{"compound": "H_i at the Σ5 (210)[001] STGB in fcc Cu", "system": "hydrogen at an areal density of one atom per 0.14 nm² of interface, tensile loading normal to the interface at 0 K, transverse lattice held constant, 30-site bicrystal with a minimum width of 3.6 Å and interfaces 12 Å apart, strain based on the impurity-free bicrystal's length", "method": "r2SCAN", "distance between the Cu-H neighbours that the load stretches most (at the highest stress) [Å]": 2.54, "radius of the largest void, to the nearest nucleus (at the highest stress) [Å]": 2.3, "largest lateral slip between neighbouring atoms (at the highest stress) [Å]": 0.3}